Computed values

1. SrTe3S6 (Cmc21, no. 36): r2SCAN+rVV10 m*h,a 0.43 m_e, hole mass parallel to the c-axis 0.66 m_e, hole effective mass along [010] 2.9 m_e
2. Ni2Cu6Au (R-3m, no. 166): r2SCAN modulus of the copper nuclear quadrupole coupling e²Qq/h 9.36 MHz, max. NQR freq. (Cu) 4.70 MHz
3. CuMg(SeO4)2 (P21/c, no. 14): r2SCAN+U closest Se–O contact distance 1.62 Å, closest Cu–O contact distance 1.91 Å, closest Mg–O contact distance 2.02 Å
4. CaPd4CuGa2 (R-3m, no. 166): r2SCAN spectral width of the indefinite-permittivity range 0.00 eV, average interband ε₂ between 800 and 2500 nm 21
5. MnFe3P2 (Pm): r2SCAN closest Fe–P contact distance 2.18 Å, closest Mn–P contact distance 2.42 Å
6. IrCuGe4 (I4/mcm, no. 140): r2SCAN partial DOS of Ir 5d states at EF per eV and Ir atom 0.16, partial DOS of Cu 3d states at EF per eV and Cu atom 0.044, partial DOS of Ge 4s states at EF per eV and Ge atom 0.043, partial DOS of Ge 4p states at EF per eV and Ge atom 0.11
7. TbCuB5O10 (Ibam, no. 72): r2SCAN+U copper electric field gradient (Vzz) -17.9 ×10²¹ V/m², Cu quadrupolar asymmetry parameter ηQ 0.18, modulus of the copper nuclear quadrupole coupling e²Qq/h 95.3 MHz, max. NQR freq. (Cu) 47.9 MHz
8. EuAuIn4 (Cmcm): r2SCAN largest magnetic moment from the spin density integrated over an atomic sphere 6.87 μB